First-principles data

orthorhombic MgHg2Se3 in Imm2 / r2SCAN+rVV10, harmonic / lowest optical phonon frequency ω_opt(Γ) in r2SCAN (< 0 if imaginary) 20 cm⁻¹ / r2SCAN maximum zone-center phonon frequency without the nonanalytic correction 289 cm⁻¹ / lowest phonon frequency at cell-doubling wave vectors from r2SCAN (negative values denote imaginary modes) 16 cm⁻¹ / highest phonon frequency calculated with r2SCAN 301 cm⁻¹
tetragonal K2Mg5In3 in I4/mmm / r²SCAN / bulk modulus B 22 GPa
rhombohedral CdCN2 in R-3m / HSEsol / high-frequency dielectric constant ε_∞ 4.05 / wavenumber of the lowest optical phonon at the Γ point 193 cm⁻¹ / highest phonon frequency at Γ with the non-analytical term correction 2276 cm⁻¹
cubic La3Ga5O12 in Ia-3d / r2SCAN with the gap of HSE06, with independent particles / optical constant k of the film at 193 nm 0.25 / Re(ñ) of the film at 193 nm 2.40
tetragonal Cu6ZnFe2Si3S12 in I-4 / Boltzmann equation in r2SCAN (remark: without scattering by spins) / κ_L anisotropy (max/min) at 300 K from the r²SCAN phonon BTE 1.03 / smallest eigenvalue of the κ_L tensor at 300 K (r2SCAN-BTE) 5.67 W m-1 K-1 / average lattice thermal conductivity at 300 K (r2SCAN) 5.72 W m-1 K-1
hexagonal Y3Pd2Au3 in P-62m / r²SCAN / modulus of rigidity 34 GPa / Young's modulus E 91 GPa
AgBe2GaS4 in I-42m / r²SCAN / modulus of rigidity 39 GPa / Young's modulus E 100 GPa
tetragonal In2AsP (101) surface in I-42d / r2SCAN+rVV10 / E_surf 0.97 J m⁻²
tetragonal Ca5Au2N4 in P4/ncc / a photodiode's simulation (drift-diffusion, with HSE06's gap and AMSET on r2SCAN's bands) / photodiode cut-off frequency 0.62 GHz / product of 3 dB bandwidth and QE 0.62 GHz / saturation current density J_sat 36.3 A/cm² / quantum efficiency under 355 nm illumination 100 %
CsTlPb in Cm / GGA-PBEsol / enthalpy of formation -0.16 eV/atom
triclinic Fe12O13 in P-1 / r2SCAN+U / enthalpy of formation -1.46 eV/atom
L10 MnGa (110) surface / r²SCAN / vacuum work function 4.44 eV
monoclinic Ag2Ga2Se3S in C2 / phonons at Γ and the response to a field (r2SCAN) / static permittivity entered in the AMSET transport calculation 10.3 / effective polar-optical-phonon (POP) energy 25 meV
trigonal BaZnO2 in P3_121 / HSEsol / calculated direct band gap 4.02 eV / bandgap calculated with spin–orbit coupling (SOC) 4.00 eV / ρ_calc 5.98 g cm⁻³ / ΔE vs. competing phases -12 meV per atom
rhombohedral Ca4NiO6 in R-3c / r²SCAN / cell volume per atom 12.0 Å3/atom
rhombohedral Bi in R-3m / r2SCAN+rVV10 / modulus of rigidity 16 GPa / Young's modulus E 42 GPa; vs experimental value: shear modulus = 12.2 GPa (polycrystal, cast block, average over directions, torsion), Young's modulus = 31.87 GPa (polycrystal, cast rod)
tetragonal Ag2ZnSiS4 in I-4 / r²SCAN / aa component of the lattice thermal conductivity tensor at 300 K (BTE with r2SCAN force constants) 0.82 W m-1 K-1 / κ_ph(300 K) parallel to b from the Peierls–Boltzmann equation at the r²SCAN level 0.82 W m-1 K-1 / c-axis lattice thermal conductivity at 300 K from the Boltzmann transport equation with r2SCAN 0.67 W m-1 K-1 / phonon mean free path at which the normalized cumulative κ_L reaches 0.5 (BTE with r2SCAN, T = 300 K) 10.8 nm / isotopically pure average lattice thermal conductivity at 300 K (r2SCAN, BTE) 0.78 W m-1 K-1 / 4ph scattering rate Γ_4ph normalised by the total rate for heat-carrying modes at 300 K (BTE with r2SCAN force constants) 32.8 %
rhombohedral Rb3CuSe2 in R-3c / r2SCAN+rVV10 / modulus of rigidity 6 GPa / Young's modulus E 16 GPa
Ti3W13 in R-3m / r²SCAN / modulus of rigidity 107 GPa / Young's modulus E 285 GPa
ScNi6Ge6 in P6/mmm / r²SCAN / enthalpy of formation -0.36 eV/atom
rhombohedral Bi2GeS4 in R-3m / r2SCAN+rVV10 / modulus of rigidity 25 GPa / Young's modulus E 62 GPa
orthorhombic Sr3Cu4Zn4 (411) surface in Immm / r²SCAN / vacuum work function 3.04 eV
V5ZnGa4 in P4/mmm / r²SCAN / bulk modulus B 120 GPa
orthorhombic Cs3Na2I5 in Immm / r2SCAN+rVV10 / vertical energy gap from the conduction band edge to the next band up 0.58 eV / smallest energy separation to the next band among states near the valence band maximum 0.00 eV / lowest hole effective mass in any crystal direction 1.90 m0 / m_h* along the heaviest direction 4.83 m0 / splitting between the spin-up and spin-down valence band maxima 0.00 eV / splitting between the top two valence bands at the VBM 0.03 eV